A H_i center in cadmium telluride (CdTe) (charge +1, atom: Te with 1 H at 1.67 Å and 3 Cd at 2.93 to 2.94 Å, 1.7 Å from the defect) was studied in PBEsol ΔSCF on r²SCAN geometries (remark: such values missed their lab check, which had only other elements), where its ΔBE(Te 3d) vs. defect-free bulk equals 1.11 eV.